| Formula | Case | Theory | Remark | Result |
|---|---|---|---|---|
| a single Mo adatom on β-Si3N4(0001) with 6.0 Si-H and 6.0 NH per nm² | including any reaction with the surface | rev-vdW-DF2 | the same calculation in r2SCAN+rVV10 missed its lab check; it reacts with the surface, and a lower structure may well be missing | binding energy against the free atom (positive if bound) 1.19 eV |
| amorphous phase of In-Ga-Zn-O with 1:3:2 cation stoichiometry | interstitial H (charge 0; as H on metal; nearest metals Zn at 1.7 Å, Zn at 1.9 Å, Zn at 2.7 Å, In at 2.8 Å and Zn at 2.8 Å) | HSE06 on r2SCAN geometries | not checked against measurements; a learned potential made the glass; this form is never the stable one in HSE06 | standard deviation of the whole ESR pattern from In, Ga and H hyperfine splittings 16.6 mT; standard deviation of the whole ESR pattern from In, Ga and H hyperfine splittings (without the nucleus that adds most) 3.4 mT; participation ratio of the spin (as a share of a cell of about 170 atoms) 0.041 |
| elementary step MoO$_{2}$Br$_{2}$* → MoO$_{2}$Br* + Br* on H-covered Mo(110) with 10.7 preadsorbed H atoms per nm² | simulation cell of 1.12 nm² in the surface plane | harmonic transition-state theory on RPBE//rev-vdW-DF2 | the layer rearranges into a higher form than its reference, and a lower one may exist; may be too fast, as any rise to the separated fragments isn't counted | log10 of the reaction probability per collision from the gas (300 °C, if the layer doesn't block it) 0.0 |
| gas-phase reaction Y(acac)3 → Y(acac)2 + acac | acac: acetylacetonato | r2SCAN-D4//PBE0-D3(BJ) | not checked against measurements; the functionals disagree widely | bond dissociation enthalpy at 298 K 465.2 kJ/mol |
| gas-phase electron-impact dissociative ionization SiClBr$_{2}$ + e⁻ → Br⁺ + SiClBr + 2e⁻ | - | PBE0-D3(BJ)//ωB97X-D3(BJ) | not checked against measurements | thermochemical threshold energy at 0 K 14.10 eV |
| gaseous PMe2(NCO) | name: (isocyanato)dimethylphosphine | B2GP-PLYP-D3(BJ)//ωB97X-D3(BJ) | not checked against measurements; the ion is at best metastable; a dipole-bound anion wouldn't show in this basis | adiabatic electron affinity (the anion is in loosely held pieces) 0.04 eV |
| clean Si(100)-p(2×2) with buckled dimers | N atom (in C2H6N; bonded to 2 C, and to Si of the surface) of the adsorbed product of the step SiMe3(NMe2) → SiMe3* + NMe2*, θ = 0.85 nm⁻² | PBEsol ΔSCF on r2SCAN+rVV10 geometries | not checked against measurements; the product may have lower forms | core-level N 1s binding-energy shift (relative to N bonded to 2 C and Si in gaseous SiMe3(NMe2)) -0.69 eV |
| amorphous Ga-Zn-O with Ga:Zn = 1:5 | O atom (bonded to 1 Ga and 2 Zn; 2.93 Å from the defect) at interstitial H (charge -1; as a hydroxyl; nearest metals Zn at 2.5 Å, Zn at 2.5 Å, Zn at 2.6 Å, Zn at 2.6 Å and Zn at 3.1 Å) | LAK on r2SCAN geometries | such values missed their lab check; a learned potential made the glass; metals trap two of the electrons, and in HSE06 such forms are almost never as stable as charge +1; includes a lasting rearrangement of the glass; the sign means little, as η is near 1 | quadrupole coupling C_Q of ¹⁷O -3.57 MHz |
| amorphous InGaZnO4 with 6.9 OH per nm² | C atom (in a molecule with no bond to the surface; bonded to 3 H and N; one of 2 alike) of intact adsorbed SiMe3(NMe2), coverage 0.86 per nm² | r2SCAN on r2SCAN+rVV10 geometries | one small patch, and a learned potential made the glass; the surface is metastable, as it has a lower form | Bader charge of C (ground state) 0.35 e; Bader charge of C (with the core hole, counting its charge) -0.77 e; adsorbate's gain of Bader electrons with the core hole (which overstates the charge transfer) 0.08; range of the initial-state C 1s shifts over the like atoms (highest less lowest) 0.12 eV |
| V_O–2H complex near the interface of a-Al$_{2}$O$_{3}$ on a-InGaZn$_{4}$O$_{7}$ | 0.7 Å into the a-Al$_{2}$O$_{3}$ from interface 1 | r2SCAN | one site in one model; includes a wider rearrangement of the stack; a lower structure may be missing; the passivant doesn't stay bonded at the defect; not checked against measurements | passivation reaction energy (negative if exothermic) exchanging atoms with H2 molecules (Fermi level at mid-gap of amorphous InGaZn4O7) -2.57 eV |
| the transition state of the gas-phase oxidative addition NbCp(CO)3 + H2 → NbH2Cp(CO)3 | singlet path, step 2 of 2 | ωB97X-D3(BJ) | - | H-H distance (bond that the reaction breaks) 1.15 Å; H-H Mayer bond order (bond that the reaction breaks) 0.26; Nb-H distance (shorter bond that the reaction forms) 1.80 Å; Nb-H Mayer bond order (shorter bond that the reaction forms) 0.54; Nb-H distance (longer bond that the reaction forms) 1.81 Å; Nb-H Mayer bond order (longer bond that the reaction forms) 0.63 |
| pre-reaction complex of the gas-phase ligand exchange WF$_{6}$ + Al(CH$_{3}$)$_{2}$Cl → WClF$_{5}$ + Al(CH$_{3}$)$_{2}$F | singlet spin state | ωB97M-V//ωB97X-D3(BJ) | not checked against measurements | enthalpy at 298 K relative to the separated reactants -21.7 kJ/mol |
| an O vacancy in amorphous In-Ga-Zn oxide (In:Ga:Zn = 3:1:1) | mean over 3 sites with 3 In + 1 Ga around the O site | HSE06 | a learned potential made the glass; not checked against measurements; the RPA puts such levels lower in energy; leaves out sites that trap nothing; some of its traps are shallow in r2SCAN, and may ionise in a larger cell | transition level below conduction band (+2/0, with both charges kept at one site) -0.06 eV |
| an extra H atom in amorphous Ti35Al15N50 | in one cell, at the highest saddle of the easiest endless path, with nearby atoms N 1.28, Ti 1.88, Ti 1.92, Ti 2.02 Å away | r2SCAN | a learned potential made the glass | Bader charge of H -0.07 e; rough partial volume of H 2.1 Å³; change in the cell's magnetic moment on adding H -2.05 μB; largest displacement of a host atom (one of N) 0.22 Å |
| Σ19 (331)[1-10] symmetric tilt grain boundary in CsCl-type IrAl | - | r2SCAN | - | shortest Al-Al distance 2.63 Å; shortest Al-Ir distance 2.40 Å; shortest Ir-Ir distance 2.70 Å |
| disordered RuO2 layer on Ru(0001), with 3.8 OH per nm² (a model of ruthenium's native oxide) | reaction Hf(NMe2)4 → C8H23HfN4* + H* (by C-H scission; Hf(NMe2)4 = tetrakis(dimethylamido)hafnium), 1.57 nm² cell, gas at 10 Pa | transition-state theory on optB88-vdW//r2SCAN+rVV10 | r2SCAN+rVV10 missed its lab check on sticking probabilities; a structure isn't fully relaxed; includes a change of the surface's moments; includes a rearrangement of the surface; its electronic state is in doubt; one patch of a glass that a learned potential made; other bonds change too; the product can fall back, so it assumes a further step that takes 1 s; with estimated vibrations | log10 of the net rate per site in s⁻¹, ignoring competing reactions (150 °C) -2.0; log10 of the net rate per site in s⁻¹, ignoring competing reactions (250 °C) -1.5; log10 of the net rate per site in s⁻¹, ignoring competing reactions (350 °C) -1.2; log10 of the net rate per site in s⁻¹, ignoring competing reactions (450 °C) -1.0 |